{"compound": "amorphous gallium zinc oxide with an atomic Ga:Zn ratio of 1:1", "system": "Ga atom (bonded to 4 O; 3.30 Å from the defect) at an O vacancy (charge +2; the missing O was bonded to 2 Ga and 1 Zn; nearest metals Ga at 1.9 Å, Zn at 2.0 Å, Ga at 2.7 Å, Ga at 3.3 Å and Zn at 3.4 Å)", "method": "DFT-r2SCAN", "remark": "not checked against measurements; a learned potential made the glass; without the cell's charged background, about 0.2 eV higher per unit of positive charge; with the core hole its sign may differ", "Ga 1s BE shift (initial state only) vs. mean Ga BE of the defect-free film [eV]": -0.02, "Ga 1s binding energy shift in the initial-state approximation, relative to the same atom without the defect [eV]": 0.19}
{"compound": "amorphous gallium zinc oxide with an atomic Ga:Zn ratio of 2:1", "system": "Ga atom (bonded to 5 O; to 4 O without the defect; 3.75 Å from the defect) at an O vacancy (charge +2; the missing O was bonded to 2 Ga and 1 Zn; nearest metals Ga at 1.9 Å, Ga at 2.2 Å, Zn at 2.5 Å, Ga at 3.4 Å and Ga at 3.5 Å)", "method": "DFT-r2SCAN", "remark": "not checked against measurements; a learned potential made the glass; without the cell's charged background, about 0.2 eV higher per unit of positive charge; with the core hole its sign may differ", "Ga 1s BE shift (initial state only) vs. mean Ga BE of the defect-free film [eV]": -0.36, "Ga 1s binding energy shift in the initial-state approximation, relative to the same atom without the defect [eV]": -0.06}
{"compound": "amorphous indium gallium oxide with an atomic In:Ga ratio of 1:5", "system": "Ga atom (bonded to 4 O; 3.88 Å from the defect) at an O vacancy (charge +2; the missing O was bonded to 3 Ga; nearest metals Ga at 1.8 Å, Ga at 2.3 Å, Ga at 2.4 Å, Ga at 2.5 Å and In at 3.5 Å)", "method": "DFT-r2SCAN", "remark": "not checked against measurements; a learned potential made the glass; without the cell's charged background, about 0.2 eV higher per unit of positive charge; with the core hole its sign may differ", "Ga 1s BE shift (initial state only) vs. mean Ga BE of the defect-free film [eV]": 0.21, "Ga 1s binding energy shift in the initial-state approximation, relative to the same atom without the defect [eV]": 0.23}
{"compound": "amorphous mixed oxide of indium, gallium and zinc in the atomic proportions 1:4:1", "system": "Ga atom (with a share of the trapped electrons; neighbours O at 1.85, 1.87 and 1.96 Å; nearest metal Ga at 2.42 Å; 1.59 Å from the defect) at an O vacancy holding one H (charge -1; as H on metal; the missing O was bonded to 3 Ga; nearest metals Ga at 1.6 Å, Ga at 1.7 Å, Ga at 2.1 Å, Ga at 3.4 Å and Ga at 3.5 Å)", "method": "DFT-r2SCAN", "remark": "not checked against measurements; a learned potential made the glass; metals trap two of the electrons, and in HSE06 such forms are almost never as stable as charge +1; without the cell's charged background, about 0.2 eV higher per unit of positive charge; with the core hole its sign may differ", "Ga 1s BE shift (initial state only) vs. mean Ga BE of the defect-free film [eV]": -0.36, "Ga 1s binding energy shift in the initial-state approximation, relative to the same atom without the defect [eV]": -0.20}
{"compound": "amorphous mixed oxide of indium, gallium and zinc in the atomic proportions 2:1:2", "system": "Ga atom (bonded to 4 O; 3.73 Å from the defect) at an O vacancy holding two H (charge 0; as two H on metals; the missing O was bonded to 1 In, 1 Ga and 1 Zn; nearest metals Ga at 1.7 Å, Zn at 2.1 Å, In at 2.2 Å, Zn at 3.4 Å and Ga at 3.5 Å)", "method": "DFT-r2SCAN", "remark": "not checked against measurements; a learned potential made the glass; with the core hole its sign may differ", "Ga 1s BE shift (initial state only) vs. mean Ga BE of the defect-free film [eV]": -0.07, "Ga 1s binding energy shift in the initial-state approximation, relative to the same atom without the defect [eV]": -0.01}
{"compound": "InGaZnO4 with an amorphous structure", "system": "Ga atom (bonded to 4 O; 2.45 Å from the defect) at interstitial H (charge +1; as a hydroxyl; nearest metals Ga at 2.5 Å, Ga at 2.5 Å, In at 2.8 Å, In at 2.8 Å and Ga at 3.2 Å)", "method": "DFT-r2SCAN", "remark": "not checked against measurements; a learned potential made the glass; includes a lasting rearrangement of the glass; without the cell's charged background, about 0.2 eV higher per unit of positive charge; with the core hole its sign may differ", "Ga 1s BE shift (initial state only) vs. mean Ga BE of the defect-free film [eV]": -0.10, "Ga 1s binding energy shift in the initial-state approximation, relative to the same atom without the defect [eV]": 0.15}
{"compound": "amorphous indium gallium oxide with an atomic In:Ga ratio of 1:1", "system": "Ga atom (bonded to 5 O; 3.25 Å from the defect) at an O vacancy (charge +2; the missing O was bonded to 3 In; nearest metals In at 2.7 Å, In at 2.7 Å, Ga at 2.8 Å, In at 2.9 Å and In at 3.2 Å)", "method": "DFT-r2SCAN", "remark": "not checked against measurements; a learned potential made the glass; without the cell's charged background, about 0.2 eV higher per unit of positive charge; with the core hole its sign may differ", "Ga 1s BE shift (initial state only) vs. mean Ga BE of the defect-free film [eV]": -0.18, "Ga 1s binding energy shift in the initial-state approximation, relative to the same atom without the defect [eV]": 0.23}
{"compound": "amorphous mixed oxide of indium, gallium and zinc in the atomic proportions 3:1:1", "system": "Ga atom (bonded to 4 O; 2.91 Å from the defect) at interstitial H (charge +1; as a hydroxyl; nearest metals In at 2.6 Å, Ga at 2.7 Å, In at 2.7 Å, In at 2.8 Å and In at 2.8 Å)", "method": "DFT-r2SCAN", "remark": "not checked against measurements; a learned potential made the glass; without the cell's charged background, about 0.2 eV higher per unit of positive charge; with the core hole its sign may differ", "Ga 1s BE shift (initial state only) vs. mean Ga BE of the defect-free film [eV]": -0.24, "Ga 1s binding energy shift in the initial-state approximation, relative to the same atom without the defect [eV]": 0.06}
{"compound": "amorphous gallium zinc oxide with an atomic Ga:Zn ratio of 1:5", "system": "Ga atom (bonded to 4 O; 2.02 Å from the defect) at an O vacancy (charge +2; the missing O was bonded to 1 Ga and 3 Zn; nearest metals Ga at 2.0 Å, Zn at 2.1 Å, Zn at 2.6 Å, Zn at 2.7 Å and Ga at 3.2 Å)", "method": "DFT-r2SCAN", "remark": "not checked against measurements; a learned potential made the glass; without the cell's charged background, about 0.2 eV higher per unit of positive charge; with the core hole its sign may differ", "Ga 1s BE shift (initial state only) vs. mean Ga BE of the defect-free film [eV]": 0.32, "Ga 1s binding energy shift in the initial-state approximation, relative to the same atom without the defect [eV]": 0.09}
{"compound": "amorphous Ga-Zn oxide (Ga:Zn = 5:1)", "system": "Ga atom (with a share of the trapped electrons; neighbours O at 1.86, 1.90 and 1.95 Å; nearest metal Ga at 2.46 Å; 1.48 Å from the defect) at an O vacancy with one H 2.1 Å away (charge -1; as H on metal; the missing O was bonded to 3 Ga; the metals nearest to the vacant site are Ga at 1.5 Å, Ga at 1.7 Å, Ga at 2.5 Å, Ga at 3.5 Å and Zn at 3.5 Å)", "method": "DFT-r2SCAN", "remark": "not checked against measurements; a learned potential made the glass; metals trap two of the electrons; without the cell's charged background, about 0.2 eV higher per unit of positive charge; with the core hole its sign may differ", "Ga 1s BE shift (initial state only) vs. mean Ga BE of the defect-free film [eV]": -0.15, "Ga 1s binding energy shift in the initial-state approximation, relative to the same atom without the defect [eV]": -0.13}
{"compound": "amorphous mixed oxide of indium, gallium and zinc in the atomic proportions 2:1:1", "system": "Ga atom (bonded to 5 O; 2.67 Å from the defect) at interstitial H (charge -1; as a hydroxyl; nearest metals Zn at 2.6 Å, Ga at 2.7 Å, In at 2.7 Å, In at 2.7 Å and Zn at 3.1 Å)", "method": "DFT-r2SCAN", "remark": "not checked against measurements; a learned potential made the glass; it may ionize in a larger cell; metals trap two of the electrons, and in HSE06 such forms are almost never as stable as charge +1; without the cell's charged background, about 0.2 eV higher per unit of positive charge; with the core hole its sign may differ", "Ga 1s BE shift (initial state only) vs. mean Ga BE of the defect-free film [eV]": 0.26, "Ga 1s binding energy shift in the initial-state approximation, relative to the same atom without the defect [eV]": 0.16}
{"compound": "amorphous indium gallium oxide with an atomic In:Ga ratio of 1:2", "system": "Ga atom (bonded to 5 O; 3.49 Å from the defect) at an O vacancy (charge +2; the missing O was bonded to 1 In and 2 Ga; nearest metals Ga at 2.1 Å, Ga at 2.4 Å, Ga at 2.8 Å, In at 3.2 Å and Ga at 3.4 Å)", "method": "DFT-r2SCAN", "remark": "not checked against measurements; a learned potential made the glass; includes a lasting rearrangement of the glass; without the cell's charged background, about 0.2 eV higher per unit of positive charge; with the core hole its sign may differ", "Ga 1s BE shift (initial state only) vs. mean Ga BE of the defect-free film [eV]": 0.37, "Ga 1s binding energy shift in the initial-state approximation, relative to the same atom without the defect [eV]": -0.01}
{"compound": "amorphous In-Ga oxide (In:Ga = 2:1)", "system": "Ga atom (bonded to 4 O; 3.90 Å from the defect) at interstitial H (charge -1; as H on metal; nearest metals In at 1.8 Å, In at 2.0 Å, In at 2.1 Å, Ga at 3.2 Å and In at 3.5 Å)", "method": "DFT-r2SCAN", "remark": "not checked against measurements; a learned potential made the glass; usually not the lowest form at this charge; without the cell's charged background, about 0.2 eV higher per unit of positive charge; with the core hole its sign may differ", "Ga 1s BE shift (initial state only) vs. mean Ga BE of the defect-free film [eV]": 0.20, "Ga 1s binding energy shift in the initial-state approximation, relative to the same atom without the defect [eV]": 0.00}
{"compound": "amorphous mixed oxide of indium, gallium and zinc in the atomic proportions 2:3:1", "system": "Ga atom (neighbours O at 1.82, 1.86, 1.88 and 1.91 Å; nearest metal Zn at 2.98 Å; 2.56 Å from the defect) at interstitial H (charge +1; as a hydroxyl; nearest metals Ga at 2.4 Å, Ga at 2.5 Å, Ga at 2.6 Å, In at 2.8 Å and Zn at 2.8 Å)", "method": "DFT-r2SCAN", "remark": "not checked against measurements; a learned potential made the glass; without the cell's charged background, about 0.2 eV higher per unit of positive charge; with the core hole its sign may differ", "Ga 1s BE shift (initial state only) vs. mean Ga BE of the defect-free film [eV]": 0.25, "Ga 1s binding energy shift in the initial-state approximation, relative to the same atom without the defect [eV]": 0.35}
{"compound": "amorphous mixed oxide of indium, gallium and zinc in the atomic proportions 1:2:1", "system": "Ga atom (bonded to 4 O; 3.07 Å from the defect) at an O vacancy holding one H (charge -1; as H on metal; the missing O was bonded to 1 In, 1 Ga and 1 Zn; nearest metals In at 1.6 Å, Zn at 1.9 Å, Ga at 2.1 Å, Ga at 3.1 Å and Ga at 3.3 Å)", "method": "DFT-r2SCAN", "remark": "not checked against measurements; a learned potential made the glass; it may ionize in a larger cell; metals trap two of the electrons, and in HSE06 such forms are almost never as stable as charge +1; includes a lasting rearrangement of the glass; without the cell's charged background, about 0.2 eV higher per unit of positive charge; with the core hole its sign may differ", "Ga 1s BE shift (initial state only) vs. mean Ga BE of the defect-free film [eV]": -0.13, "Ga 1s binding energy shift in the initial-state approximation, relative to the same atom without the defect [eV]": 0.05}
{"compound": "amorphous gallium zinc oxide with an atomic Ga:Zn ratio of 1:2", "system": "Ga atom (bonded to 4 O; 3.33 Å from the defect) at an O vacancy (charge +2; the missing O was bonded to 1 Ga and 2 Zn; nearest metals Zn at 1.7 Å, Ga at 2.6 Å, Zn at 3.1 Å, Zn at 3.2 Å and Ga at 3.3 Å)", "method": "DFT-r2SCAN", "remark": "not checked against measurements; a learned potential made the glass; without the cell's charged background, about 0.2 eV higher per unit of positive charge; with the core hole its sign may differ", "Ga 1s BE shift (initial state only) vs. mean Ga BE of the defect-free film [eV]": 0.25, "Ga 1s binding energy shift in the initial-state approximation, relative to the same atom without the defect [eV]": -0.04}